- the reaction CH3CH2C(O)CHCHCCHCH* → CH3CH2C(O)CCHCCHCH* + H* on Mo(110): harmonic transition-state theory on RPBE//rev-vdW-DF2 log10 of the forward rate constant in s⁻¹ (200 °C) 10.5, log10 of the forward rate constant in s⁻¹ (300 °C) 11.0, log10 of the forward rate constant in s⁻¹ (400 °C) 11.4, log10 of the backward rate constant in s⁻¹ (300 °C, per site at unit coverages) 5.2
- cleavage of adsorbed CH2C(CH2)CH2O into a surface-bound trimethylenemethane ligand and one oxygen adatom on Ru(10-11), tmm: trimethylenemethane: harmonic transition-state theory on rev-vdW-DF2 (remark: this method missed its lab check on barriers) log10 of the forward rate constant in s⁻¹ (200 °C) 7.5, log10 of the forward rate constant in s⁻¹ (300 °C) 8.6, log10 of the forward rate constant in s⁻¹ (400 °C) 9.3, log10 of the backward rate constant in s⁻¹ (300 °C, per site at unit coverages) -1.7
- Rh(cyclo-CCH2CH2CHCHCH2CH2CH)* → Rh* + cyclo-CCH2CH2CHCHCH2CH2CH* on Rh(211): harmonic transition-state theory on rev-vdW-DF2 (remark: this method missed its lab check on barriers; DFT didn't follow the whole path; the saddle is mainly another motion than the bond's breaking) log10 of the forward rate constant in s⁻¹ (200 °C) -2.5, log10 of the forward rate constant in s⁻¹ (300 °C) 0.1, log10 of the forward rate constant in s⁻¹ (400 °C) 2.0, log10 of the backward rate constant in s⁻¹ (300 °C, per site at unit coverages) 1.4